Simulation summary

crystal & symmetry & case & method & remark & result \\
\hline
NiFe & P4/mmm, No. 123 & applied [001]–[110] shear of +4.5% & MEAM (force field) & - & E$_{strain}$ 6.329 meV atom⁻¹; τ 3.962 GPa \\
Hf4AuCu & C2/m & -1% biaxial strain in the (001) plane & MACE-MPA-0 (machine-learned potential) & - & E$_{strain}$ 2.793 meV atom⁻¹; mean biaxial stress (tension positive) -2.287 GPa \\
Ti4VN5 & R-3m & +1.5% biaxial strain in the (11-20) plane & MACE-MPA-0 (machine-learned potential) & - & E$_{strain}$ 5.818 meV atom⁻¹; mean biaxial stress (tension positive) 6.524 GPa \\
TiGeSiO$_6$ & P2, No. 3 & ε_[010] = -1%, uniaxial & PET-OMAD-S (machine-learned potential) & - & E$_{strain}$ 0.276 meV atom⁻¹; uniaxial stress (+ tensile, − compressive) -0.548 GPa \\
CuInIr$_4$O$_8$ & F-43m, No. 216 & under uniaxial strain of +2.4% in the [110] direction, other dimensions fixed & MACE-MPA-0 (machine-learned potential) & - & E$_{strain}$ 3.306 meV atom⁻¹; uniaxial stress (+ tensile, − compressive) 3.505 GPa \\
Pb$_2$NbTiO$_6$ & P4/mmm, No. 123 & +3.6% biaxial strain in (110), no Poisson relaxation & PET-OMat-S (machine-learned potential) & - & E$_{strain}$ 37.84 meV atom⁻¹; mean biaxial stress (tension positive) 11.65 GPa \\
BaSrTi2O6 & I4mm & +4.5% shear strain between [001] and [100] & LDA & doubtful & E$_{strain}$ 9.645 meV atom⁻¹; τ 5.733 GPa \\
MgCdZnO$_3$ & Cm, No. 8 & +0.5% equibiaxial strain in (001) & r²SCAN & - & E$_{strain}$ 0.268 meV atom⁻¹; mean biaxial stress (tension positive) 0.731 GPa \\
Ag$_2$Cu$_2$Al & I4mm, No. 107 & -1.6% equibiaxial strain in (001) & SevenNet-0 (machine-learned potential) & - & E$_{strain}$ 0.740 meV atom⁻¹; mean biaxial stress (tension positive) -0.487 GPa \\
ZrCl$_4$ & P2/c, No. 13 & ε_[100] = -1%, uniaxial & PBE+D3(BJ) & - & E$_{strain}$ 0.199 meV atom⁻¹; uniaxial stress (+ tensile, − compressive) -0.143 GPa \\
CsTlF$_3$ & Fm-3m, No. 225 & +1% equibiaxial strain in (001) & LDA & - & E$_{strain}$ 0.749 meV atom⁻¹; mean biaxial stress (tension positive) 0.972 GPa \\
Mo$_2$SSe$_2$Te & P3m1, No. 156 & +0.5% equibiaxial strain in (0001) & PBE+D3(BJ) & - & E$_{strain}$ 0.583 meV atom⁻¹; mean biaxial stress (tension positive) 1.062 GPa \\
LiMg$_2$Pt & Fm-3m, No. 225 & -0.5% equibiaxial strain in (001) & PET-OMAD-S (machine-learned potential) & - & E$_{strain}$ 0.202 meV atom⁻¹; mean biaxial stress (tension positive) -0.398 GPa \\
Si3GeN4SeO & P1 & +0.75% biaxial strain in the (100) plane & r²SCAN & - & E$_{strain}$ 1.538 meV atom⁻¹; mean biaxial stress (tension positive) 2.532 GPa \\
Ba$_2$LaTaO$_6$ & C2/m, No. 12 & +2% biaxial strain in (001), no Poisson relaxation & PW91 & - & E$_{strain}$ 10.19 meV atom⁻¹; mean biaxial stress (tension positive) 4.777 GPa \\
InGaS2 & P-6m2 & +3% uniaxial strain along [0001] & PBE+D3 & - & E$_{strain}$ 2.350 meV atom⁻¹; uniaxial stress (+ tensile, − compressive) 0.912 GPa \\